Compound; Symmetry; Method; Result
K4CdAsP; R3m; PET-OMAD-S (machine-learned potential); volume 36 Å³ per atom
ordered InP0.2Sb0.8; I-4; PET-OMat-S+D3(BJ) (machine-learned potential); "elastic constant C44 29.02 GPa; Poisson's ratio (Hill average) 0.305; Vickers hardness (empirical estimate) 3.054 GPa; longitudinal speed of sound in a polycrystal 3.619 km/s; transverse speed of sound in a polycrystal 1.915 km/s; elastic Debye temperature 198.9 K"